Y3Zn4Si4 (space group Immm), (110) face | r²SCAN | surface energy per unit area 1.00 J m⁻²
alpha-Zr (space group P63/mmc), (20-21) surface | r2SCAN+rVV10 | surface energy per unit area 2.00 J m⁻²; vs measured: Zr (α (hcp), P63/mmc): mean surface energy = 1.9 J/m²
Na2MgTe2 (space group Ibam), (130) face | r²SCAN (remark: perhaps lowered by a distortion) | surface energy per unit area 0.29 J m⁻²
PdPtBi2 (space group P-3m1), (20-21) surface | r²SCAN | surface energy per unit area 0.68 J m⁻²
WCr2 (space group I4/mmm), (105) face, treated as non-magnetic | r²SCAN | surface energy per unit area 3.71 J m⁻²
NaTaN2 (space group I-42d), (114) surface | r²SCAN (remark: may be polar) | surface energy per unit area 1.95 J m⁻²
Cr3Ni12Zn (space group P4/mmm), (113) face | r²SCAN | surface energy per unit area 2.34 J m⁻²
As4Se4 (space group P2_1/c), (021) face | r2SCAN+rVV10 | surface energy per unit area 0.18 J m⁻²